Computed values

At the r2SCAN+rVV10//rev-vdW-DF2 level, Ni(acac) adsorbed on Al-terminated NiAl(100) (acac: acetylacetonate) (remark: the same calculation in rev-vdW-DF2 missed its lab check) shows a formation energy w.r.t. Ni(s) + CH4(g) + H2O(g) + H2(g) of 2.53 eV.

According to HISS, V_As near the interface of coherently strained Al0.25Ga0.75As on GaAs(001) (5.0 Å into the Al0.25Ga0.75As from interface 1, at a site bonded to 1 Al + 3 Ga, Fermi level at the VBM of GaAs, against grey As) (remark: one site in one model; not checked against measurements) has a formation energy of the defect with charge q = +3 of 3.25 eV, a formation energy of the defect with charge q = +2 of 3.46 eV and a formation energy of the defect with charge q = +1 of 3.42 eV.

According to RPBE//rev-vdW-DF2, Al(CH3CH(CH2)CH3)(iPr-amd) adsorbed on Al/Cu-terminated θ-CuAl2(101) (iPr-amd: N,N'-diisopropylacetamidinate) (remark: the same calculation in rev-vdW-DF2 missed its lab check) has a formation energy w.r.t. Al(s) + CH4(g) + NH3(g) + H2(g) of 11.00 eV.

At the RPBE//rev-vdW-DF2 level, atomic hydrogen adsorbed on the Si-terminated (10-12) surface of NbSi2 with 6.5 preadsorbed bromine atoms per nm² (slab area 1.53 × 10⁻¹⁴ cm² per cell) (remark: the same calculation in rev-vdW-DF2 missed its lab check on clean surfaces; the surface itself rearranges) shows a formation energy referenced to gas-phase H2 of -0.03 eV and a shift in adsorption energy vs. the clean surface (positive if weaker) of 0.28 eV.

At the HISS level, interstitial O near the interface of SiO2 with the ±c faces of 4H-SiC (0.3 Å into the 4H-SiC from interface 1, the Si face, (0001), of 4H-SiC against SiO2, bonded to 1 C + 1 Si at charge 0, bonded to 4 Si at charge -2, Fermi level at the VBM of 4H-SiC, against O2 molecules) (remark: one site in one model; its depth differs with its charge; not checked against measurements) shows a formation energy of the defect with charge q = -1 of 5.80 eV and a formation energy of the defect with charge q = -2 of 7.10 eV.

At the HSE06 (relaxed in HSE06) level, a substitutional nitrogen impurity (N_O) in an amorphous oxide of In and Zn in the atomic ratio 5:1 (O site, pre-defect bonds to In of 2.05/2.09/2.09 Å, EF = EC, vs. ½N2 and ½O2) (remark: a learned potential made the glass; not checked against measurements, and a related check on crystals missed; one site in one model; may include the glass's own relaxation; includes a lasting rearrangement of the glass) shows a formation energy at charge +1 of 4.55 eV and a formation energy at charge -1 of 3.82 eV.

According to optB88-vdW//rev-vdW-DF2, atomic O adsorbed on Al/Rh-terminated RhAl(110) precovered with 5.9 Al(CH3) per nm² (slab area 1.01 × 10⁻¹⁴ cm² per cell) (remark: the same calculation in rev-vdW-DF2 missed its lab check on clean surfaces; an adsorbed state may be short-lived) has a ΔEf [H2O(g)/H2(g) reference] of 0.50 eV and a shift in adsorption energy vs. the clean surface (positive if weaker) of 1.23 eV.

According to HISS, H_i near Al2O3/As-terminated GaAs(001) (4.4 Å into the amorphous Al2O3 from interface 1, the upper As-terminated (001) face of GaAs against Al2O3, bonded to 1 O at charge +1, bonded to 1 Al at charge -1, Fermi level at the VBM of GaAs, against H2 molecules) (remark: one site in one model; its depth differs with its charge; not checked against measurements) has a formation energy of the defect with charge q = -1 of 0.72 eV.

At the RPBE//rev-vdW-DF2 level, c-CH(SiH2)CHCHCHCH on Ti5Si3(0001) with mixed Si/Ti termination (remark: the same calculation in rev-vdW-DF2 missed its lab check; the program warned about an electronic state; some starts fell apart, so it may be short-lived) shows a formation energy taking SiH4(g), CH4(g) and H2(g) as reference states of 5.27 eV.

According to rev-vdW-DF2, adsorbed N(CH3)2 on Co/Si-terminated CoSi2(110) (remark: this method missed its lab check) has a formation energy taking CH4(g), NH3(g) and H2(g) as reference states of 0.66 eV.

At the rev-vdW-DF2 level, O* on Si-terminated HfSi(210) (lattice constants b < c < a) (remark: this method missed its lab check) shows a ΔEf [H2O(g)/H2(g) reference] of -1.77 eV.

According to rev-vdW-DF2, Al(CH3CH(CH2)CH3)(acac) adsorbed on Al-terminated Ni2Al3(10-11) (acac: acetylacetonate) (remark: this method missed its lab check) has a formation energy w.r.t. Al(s) + CH4(g) + H2O(g) + H2(g) of 3.60 eV.

According to HISS, interstitial fluorine in amorphous indium gallium zinc oxide (In:Ga:Zn = 2:2:1) (site where it relaxes to a fluoride ion in the -1 charge state, d(F–Zn) = 2.00 Å, d(F–In) = 2.23, 2.30 Å, EF = EC, μ_F = ½E(F2)) (remark: a learned potential made the glass; not checked against measurements; one site in one model) has a formation energy at charge -1 of -4.60 eV.

According to rev-vdW-DF2, Ir(CH2CHCH2)(CH2CCH2)* on Si-terminated IrSi(011) (b < a < c) at a preadsorbed Si coverage of 15.3 nm⁻² (slab area 1.57 × 10⁻¹⁴ cm² per cell) (remark: this method missed its lab check on clean surfaces; the surface itself rearranges; the layer is metastable) has an energy of formation from Ir(s), CH4(g) and H2(g) of 4.26 eV.

According to RPBE//rev-vdW-DF2, Ir(CH2CHCH2)2(CH2CHCH) adsorbed on the Ir (100) facet (remark: the same calculation in rev-vdW-DF2 missed its lab check) has an energy of formation from Ir(s), CH4(g) and H2(g) of 9.36 eV.

According to r2SCAN+rVV10//rev-vdW-DF2, CF3C(O)CC(CF3)O adsorbed on the Rh (100) facet (remark: the same calculation in rev-vdW-DF2 missed its lab check) has a formation energy relative to H2O(g), CH4(g), HF(g) and H2(g) of 8.36 eV.

At the HISS level, a Ge vacancy near the interface of GeO2 on Ge(001) (2.1 Å into the Ge from interface 1, at a site bonded to 4 Ge, Fermi level at the VBM of Ge, against Ge) (remark: one site in one model; not converged with the cell's size; not checked against measurements) shows a formation energy of the defect with charge q = -3 of 5.07 eV.

According to r2SCAN+rVV10//rev-vdW-DF2, CH3C(CH)C(CH)CH3 adsorbed on Al/Ru-terminated RuAl(110) (remark: the same calculation in rev-vdW-DF2 missed its lab check; the slab's lower magnetic state isn't used) has a ΔEf [CH4(g)/H2(g) reference] of 5.08 eV.

According to r2SCAN meta-GGA, interstitial H near the interfaces of Hf0.5Zr0.5O2 on an interfacial SiO2 layer on Si(001) (1.3 Å into the amorphous SiO2 from interface 1, the upper (001) face of Si against SiO2, bonded to 1 Si at charge +1, bonded to 1 Si at charge -1, Fermi level at the VBM of Si, against H2 molecules) (remark: one site in one model; its rebonding leaves an atom further out short of a bond; not converged with the cell's size; not checked against measurements) has a formation energy of the defect with charge q = +1 of 0.88 eV.

According to r2SCAN meta-GGA, near-interface V_Al, SiO2 on the polar faces of Al0.25Ga0.75N (0.6 Å into the Al0.25Ga0.75N from interface 1, the metal face, (0001), of Al0.25Ga0.75N against SiO2, at a site bonded to 3 N + 1 O, Fermi level at the VBM of Al0.25Ga0.75N, against fcc Al) (remark: one site in one model; includes a wider rearrangement of the stack; not checked against measurements) has a formation energy of the defect with charge q = +2 of 5.39 eV and a formation energy of the defect with charge q = +1 of 6.53 eV.

At the optB88-vdW//rev-vdW-DF2 level, Ru(CH3NC(CH3)NCH2)(Me-amd) adsorbed on Ru(10-15) (Me-amd: N,N'-dimethylacetamidinate) (remark: the same calculation in rev-vdW-DF2 missed its lab check) shows a formation energy w.r.t. Ru(s) + CH4(g) + NH3(g) + H2(g) of 5.08 eV.

At the r2SCAN meta-GGA level, interstitial-type H defect near the interface of an orthorhombic Hf0.5Zr0.5O2(100) layer on non-crystalline Al2O3 (0.2 Å into the orthorhombic Hf0.5Zr0.5O2 from interface 2, bonded to 1 O at charge +1, bonded to 1 Al at charge -1, Fermi level at the VBM of orthorhombic Hf0.5Zr0.5O2, against H2 molecules) (remark: one site in one model; its depth differs with its charge; not checked against measurements) shows a formation energy of the defect with charge q = -1 of 3.75 eV.

According to r2SCAN meta-GGA, extra O atom at an interstitial site near the amorphous HfO2/amorphous Al2O3 interface (5.5 Å deep in a-Al2O3 from interface 1, 1 Al + 1 O bonded in charge state +1, 3 Al bonded in charge state -2, EF = VBM of amorphous HfO2, O2-molecule chemical potential) (remark: one site in one model; not converged with the cell's size; not checked against measurements) has a formation energy of the defect with charge q = -2 of 3.03 eV.

At the HSE06 hybrid DFT level, substitutional Zn on an Hf site near the amorphous HfO2/amorphous In3GaZn2O8 interface (1.7 Å into amorphous HfO2 from interface 2, site bonded to 6 O, EF at the VBM of amorphous In3GaZn2O8, vs hcp Zn and hcp Hf) (remark: one site in one model; not converged with the cell's size; a hybrid's energy for a metal is a doubtful reference; not checked against measurements) shows a formation energy of the defect with charge q = +2 of 6.30 eV and a formation energy of the defect with charge q = -2 of 12.33 eV.